r2SCAN+D3(BJ) predicts that Sb substituting for Ge in KGeCl3 (P21/m) (1 in 6) has a net spin moment of the cell of 1 μB and a largest spin moment on one atom of 0.256 μB.
SevenNet-0 (machine-learned potential) gives Nb1 S4 V1 (C2/m, #12) (remark: doubtful: it includes the strain energy of another functional's geometry) an energy of mixing from NbS2 and VS2 in the P63/mmc structure of 14.59 meV/atom.
r2SCAN+SOC predicts that a neutral Zn vacancy (next to 4 Au, 4 Ca and 3 Zn) in Ca3Au4Zn7 (P-1) (28-atom cell) has a density of states within about 0.4 eV of the Fermi level of 0.383 states/eV per atom.
r²SCAN gives Fe substituting for In (site 3 of 5) in In8PAs7 (Amm2) (1 in 16) a lattice constant a of 4.285 Å, a lattice constant b of 17.11 Å, a lattice constant c of 12.08 Å, a mean distance from the doped site to its 4 nearest neighbours of 2.442 Å and a change in volume per atom of -1.554 %.
LDA predicts that Ga1 Ge1 Y1(11-20) (P3m1, #156) (t_film = 10.3 Å) (remark: doubtful: the cell's symmetry or starting geometry may have kept it from a lower structure) has a density of states within about 0.2 eV of the Fermi level of 0.408 states/eV per atom.
r2SCANh gives an I-for-Se substitution (I_Se) in Cs4 Cu1 K1 O2 Se1 (P4/mmm, #123) (1/4 substitution) a theoretical widest gap near the Fermi level of 1.132 eV and a largest spin moment on one atom of 0.035 μB.
LAK predicts that Cd2 Mg1 S6 Zn3(10-10) (P31m, #157) (t_film = 17.6 Å) has an ionization potential of 6.52 eV.
HSE predicts that a S-for-I substitution (S_I) (next to 2 In, 1 Na and 3 Rb) in I4 In1 Na1 Rb2 (P2/m, #10) (1/16 substitution) has a lattice constant a of 8.665 Å, a lattice constant b of 4.978 Å, a lattice constant c of 8.642 Å, a mean distance from the doped site to its 6 nearest neighbours of 3.216 Å and a change in volume per atom of -2.930 %.